monoclinic CsInZrTe3 (P21/c)
functional: r2SCAN
E_f: -1.0 eV/atom

CoMn3N4 (Cmmm)
functional: r2SCAN
E_f: -0.4 eV/atom

hexagonal Ca2Rh3In (P63/mmc)
functional: r2SCAN
E_f: -0.5 eV/atom

tetragonal LiGaO2 (P41212)
functional: HSE06
E_f: -2.1 eV/atom

orthorhombic Be2TiO4 (Cmmm)
functional: r2SCAN
E_f: -3.0 eV/atom

monoclinic TaSe3 (P21/m)
functional: optB86b-vdW
E_f: -0.6 eV/atom

cubic TaWMo2 (Fm-3m)
functional: r2SCAN
E_f: -0.1 eV/atom

tetragonal NiSb2O4 (P42/mbc)
functional: r2SCAN+U
E_f: -1.4 eV/atom

La2BiO2 (I4/mmm)
functional: r2SCAN+rVV10
E_f: -3.0 eV/atom

orthorhombic SrCd3O4 (Cmmm)
functional: HSE06
E_f: -1.4 eV/atom

triclinic LiBe2AlGe4S8Cl8 (P1)
functional: r2SCAN
E_f: -1.1 eV/atom

Cs3KSn (I-43m)
functional: r2SCAN
E_f: -0.1 eV/atom